Computed values

With DFT-r2SCAN, we obtain for B4 Nd1 Os1 in Pbam a bulk modulus B0 of 232 GPa.